Simulation summary

When a Mg–B defect pair (MgSi–BSi) in alpha-quartz SiO₂ [P3₂21] (C1 geometry, q = 0) is calculated with DFT-r2SCAN, the average B–O bond length over 3 bonds to the defect B is 1.366 angstrom, the O–O bond length at the defect is 1.342 angstrom and the total magnetic moment (spin contribution) is 1 Bohr magnetons.